According to LAK on r2SCAN geometries, a Ga atom (bonded to 5 O; to 6 O without the defect; 3.49 Å from the defect) at interstitial H (charge -1; as a hydroxyl; nearest metals Ga at 2.5 Å, In at 2.7 Å, In at 2.9 Å, In at 2.9 Å and Zn at 3.0 Å) in amorphous form of InGaZnO4 (remark: such values missed their lab check; a learned potential made the glass; it may ionize in a larger cell; metals trap two of the electrons, and in HSE06 such forms are almost never as stable as charge +1; includes a lasting rearrangement of the glass) has a ⁷¹Ga quadrupole coupling constant (C_Q) of -24.1 MHz.